Ca2EuMg2 in P42/mnm by DFT (PBE) => total magnetic moment per atom 0.00 μB per atom
CuPb₅F₁₂ in Cmm2, No. 35 by r2SCAN meta-GGA (remark: the magnetic order is undecided) => total magnetic moment per atom 0.06 μB per atom